Within DD-r2SCAN, a Ca–H defect pair (Ca$_\text{Al}$–H$_\text{i}$) in α-alumina (lowest formation energy configuration for each q) (remark: the supercell may bias an open shell's anisotropy; not checked against measurements) is found to have a linear strain dependence of the formation energy under in-plane biaxial tension on (001), defect charge +1, Fermi level pinned at the valence band edge of -342 meV/%, a lowest slope of formation energy vs. tensile strain among defect orientations, uniaxial stress along [100], charge +1, Fermi level at the valence band maximum of -159 meV/% and a strain coefficient of the formation energy (tension positive) for uniaxial loading along [100] with free lateral relaxation, most positive over orientations, charge +1, Fermi level at E$_V$ of -71 meV/%. Within HSE, an Al–Li defect pair (Al$_\text{Si}$–Li$_\text{i}$) in low quartz (silica) (lowest formation energy configuration for each q) (remark: the supercell may bias an open shell's anisotropy; not checked against measurements) is found to have a linear strain dependence of the formation energy under in-plane biaxial tension on (001), defect charge +1, Fermi level pinned at the valence band edge of -68 meV/%, a lowest slope of formation energy vs. tensile strain among defect orientations, uniaxial stress along [100], charge +1, Fermi level at the valence band maximum of -45 meV/% and a strain coefficient of the formation energy (tension positive) for uniaxial loading along [100] with free lateral relaxation, most positive over orientations, charge +1, Fermi level at E$_V$ of -12 meV/%.